Simulation summary

DLPNO-CCSD(T)/CBS//B3LYP-D4 plus ωB97M-V/SMD solvation gives the aqueous-phase reaction in which the HO2⁻ anion oxidizes the Si-H bond of a SiH(SiH3)F-H cluster used to model silicon (stepwise oxidative pathway, 1 M etchant, 3 added explicit waters) (remark: this method missed its lab check) a Gibbs energy of the intermediate relative to the separated reactants (adduct, 25 °C) of -27.3 kJ/mol, a Gibbs energy of the second transition state relative to the separated reactants (H-O forms, Si-H breaks, O-O breaks and H transfer, 25 °C) of 22.0 kJ/mol and a Gibbs energy of the product complex relative to the separated reactants (25 °C) of -466.4 kJ/mol. HSE06 predicts that Ca on Al's site next to F on O's site in α-Al2O3 (R-3c) (charge -1, spin 1/2, about C1 symmetry, nucleus: O with 4 Al at 1.86 to 2.02 Å, 2.02 Å from the atom with the most spin) (remark: this charge is never the stable one) has a net p spin on the atom (in its PAW sphere) of 0.020 electrons. rev-vdW-DF2 with HSE06 band edges gives manganese substituting for cerium in ceria (ceric oxide) (Fm-3m, #225) (chemical potentials referenced to the elemental phases) (remark: not checked against measurements) a formation energy with Fermi level in mid gap of 7.70 eV and a most stable charge with Fermi level in mid gap of -1 e. r2SCAN+rVV10 predicts that restructured low-cristobalite SiO2(101) carrying NH2, after uptake of 4.9 HF nm⁻² (cell area 1.63 nm²) (remark: from a provisional projection; the surface is metastable, as it has a lower form) has a mean ICOHP of the intact back bonds to O before the modification (surface Si bonded to 1 F of the added atoms) of -8.89 eV and a mean ICOHP of the intact back bonds to O after the modification (surface Si bonded to 1 F of the added atoms) of -9.25 eV. r2SCAN ΔSCF on r2SCAN+rVV10 geometries predicts that a surface Ti atom (bonded to 9 Ti, and to S of the adsorbate; 0.2 Å above the adsorbate-free surface's top heavy atom; one of 2 alike) beside reacted EtSH (split into C2H5S (on Ti) and H (on Ti)) on adsorbate-free Ti (0001) facet (θ = 0.84 nm⁻²) (remark: its lab check passed, but had no case like this; other products may be lower) has a core-level Ti 2p3/2 binding energy (from the Fermi level, calibrated to one measured line) of 453.82 eV, a core-level Ti 2p3/2 binding-energy shift (relative to the substrate's own line) of 0.09 eV, an initial-state part of the Ti 2p3/2 shift (relative to the substrate's own line) of 0.30 eV and a final-state (screening) part of the Ti 2p3/2 shift (relative to the substrate's own line) of -0.21 eV. HSE06 on r2SCAN geometries gives an O atom (bonded to 2 In and 1 Ga; 2.79 Å from the defect) at an O vacancy (charge 0; the missing O was bonded to 4 In; nearest metals In at 1.7 Å, In at 1.9 Å, In at 2.3 Å, In at 2.4 Å and Ga at 3.5 Å) in amorphous InGaO_x (In/Ga = 2/1) (remark: such values missed their lab check; a learned potential made the glass; it may ionize in a larger cell) a quadrupole coupling C_Q of ¹⁷O of 3.64 MHz. r2SCAN+rVV10//rev-vdW-DF2 gives the reaction Ti(N(CH3)2)3(Cp)* → Ti(CH3NCH2)(N(CH3)2)2(Cp)* + H* on Si-terminated TiSi(210) (axes b < c < a) (remark: this method puts whole depositions too far uphill) a reaction energy (each species adsorbed separately) of 0.06 eV. HSE06 on r2SCAN geometries gives the recoil ejection of H from the surface of Si0.5Ge0.5(100)(2×1) with one H at each end of every dimer, after taking up 3.3 × 10¹⁴ HCl/cm² (outward normal impulse on the hydrogen atom, bound to 1 surface germanium atom and recessed 2.10 Å from the highest atom, 1.22 nm² simulation cell at 0 K) (remark: not checked against measurements) a frozen-atom removal energy (to take neutral H far away with every atom frozen) of 3.16 eV.